With r2SCAN meta-GGA, we obtain for ZnNiCr4Te8 (F-43m) a D_calc of 6.31 g/cm³, an energy above the convex hull of competing phases of 21 meV atom⁻¹, an atomization energy per atom of 3.15 eV/atom and a DOS(EF) of 0.44 per eV per atom.
With r2SCAN meta-GGA, we obtain for monoclinic Y3O4 (C2/c, No. 15) a D_calc of 5.00 g/cm³, an energy above the convex hull of competing phases of 98 meV atom⁻¹ and an atomization energy per atom of 6.98 eV/atom.
With r2SCAN meta-GGA, we obtain for MnPdPt (Pmm2) a D_calc of 13.31 g/cm³, an atomization energy per atom of 4.85 eV/atom and a DOS(EF) of 0.429 per eV per atom.
With r2SCAN+U, we obtain for monoclinic CrF2 (chromium(II) fluoride) (P21/c, No. 14) a D_calc of 3.81 g/cm³. Measurements on CrF2 (P21/c) find a density of 3.79 g/cm³ (298 K).
With r2SCAN+U, we obtain for tetragonal Fe2O(PO4) (I41md, No. 109) a D_calc of 4.11 g/cm³ and an energy above the convex hull of competing phases of 3 meV atom⁻¹. As measured, Fe2O(PO4) (α, Pnma) has a density of 4.039 g/cm³ (single crystal).
Calculations on tetragonal BiTi11N11 (P4/nmm, No. 129) with r2SCAN meta-GGA yield a D_calc of 5.94 g/cm³, an energy above the convex hull of competing phases of 53 meV atom⁻¹, an atomization energy per atom of 6.43 eV/atom and a DOS(EF) of 0.39 per eV per atom.
With r2SCAN+U, we obtain for Fe2(P2O7)Cl2 (P-3) a D_calc of 2.05 g/cm³ and an energy above the convex hull of competing phases of 42 meV atom⁻¹.
With r2SCAN+rVV10, we obtain for CrSBr (Pmmn) a D_calc of 4.09 g/cm³, an energy above the convex hull of competing phases of -3 meV atom⁻¹ and an atomization energy per atom of 3.84 eV/atom. When CrSBr (Pmmn) is measured, the density is 4.099 g/cm³ (single crystal, 294 K, X-ray density, single-crystal X-ray diffraction).
Calculations on MnFeRu4Sn2 (P4/mmm) with r2SCAN meta-GGA yield a D_calc of 10.50 g/cm³, an energy above the convex hull of competing phases of 14 meV atom⁻¹, an atomization energy per atom of 5.10 eV/atom and a DOS(EF) of 0.45 per eV per atom.
With r2SCAN meta-GGA, we obtain for rhombohedral SrSi9 (R-3m, No. 166) a D_calc of 2.67 g/cm³, an atomization energy per atom of 4.49 eV/atom and a DOS(EF) of 0.048 per eV per atom.
With r2SCAN+rVV10, we obtain for MgSb5 (C2/m) a D_calc of 5.96 g/cm³, an atomization energy per atom of 2.75 eV/atom and a DOS(EF) of 0.058 per eV per atom.
Calculations on TiC10 (Cmmm) with r2SCAN meta-GGA yield a D_calc of 2.83 g/cm³, an energy above the convex hull of competing phases of 266 meV atom⁻¹, an atomization energy per atom of 7.26 eV/atom and a DOS(EF) of 0.14 per eV per atom.